Calculated properties

## hafnium zirconate (HfZrO4) (space group Pc, monoclinic), F_O–Al_Hf complex, polar orthorhombic phase, Hf and Zr in alternate (001) planes, charge +1, spin 1/2, on the O site with 2 Hf and 1 Zr at a mean 2.11 Å, about C1 symmetry, nucleus: Al with 5 O at 1.84 to 1.96 Å, part of the defect, 1.96 Å from the atom with the most spin
r²SCAN on HSE06 geometries results
remark: a lower, rearranged state exists; the isotropic part lacks core polarization
²⁷Al isotropic hyperfine coupling constant: -24.2 MHz
²⁷Al anisotropic hyperfine constant b (A∥ = a + 2b): 0.76 MHz

## α-aluminum(III) oxide, Ag_Al, charge 0, spin 1, about C3 symmetry, nucleus: Al with 6 O at 1.82 to 1.99 Å, 3.25 Å from the atom with the most spin, mean of 3 alike
DD-PBE0 on HSE06 geometries results
remark: the isotropic part lacks core polarization
²⁷Al isotropic hyperfine coupling constant: -2.86 MHz
²⁷Al anisotropic hyperfine constant b (A∥ = a + 2b): 0.39 MHz

## wurtzite AlN (space group P63mc), Ge on Al's site next to interstitial N, charge -1, spin 1/2, about Cs symmetry, nucleus: Al with 4 N at 1.87 to 1.89 Å, 4.94 Å from the atom with the most spin, mean of 2 alike
DD-PBE0 on HSE06 geometries results
remark: this charge is never the stable one; the isotropic part lacks core polarization
²⁷Al isotropic hyperfine coupling constant: 15.1 MHz
²⁷Al anisotropic hyperfine constant b (A∥ = a + 2b): 0.80 MHz

## α-quartz silicon(IV) oxide (space group P3_221, trigonal), Sn_Si–Al_Si complex, charge 0, spin 1/2, about C1 symmetry, nucleus: Al with 4 O at 1.69 to 1.82 Å, part of the defect, 1.82 Å from the atom with the most spin
r²SCAN on HSE06 geometries results
remark: HSE06, which gave the structure, may spread the hole too far; the isotropic part lacks core polarization
²⁷Al isotropic hyperfine coupling constant: -27.4 MHz
²⁷Al anisotropic hyperfine constant b (A∥ = a + 2b): 0.45 MHz